Simulation summary

Task: estimate the r²SCAN result for Be3N2 [P63/mmc, no. 194].
Answer: softest optical mode frequency at q = 0 (negative if unstable) 248.4 cm^-1, ε∞ (isotropic average) 4.494, mean long-wavelength refractive index 2.120 and linear birefringence (e-ray index minus o-ray index) 0.172

Q: What does MACE-MPA-0 (machine-learned potential) give for Zn3Al2Te6 [R3, no. 146]?
A: The softest optical mode frequency at q = 0 (negative if unstable) is 42.46 cm^-1.